{"compound": "Tl4Dy3YS8", "space_group": "R-3m", "method": "r²SCAN+rVV10", "formation enthalpy [eV/atom]": -1.74}
{"compound": "La3Pd9PtB2", "space_group": "P-3m1", "method": "r²SCAN", "formation enthalpy [eV/atom]": -0.68}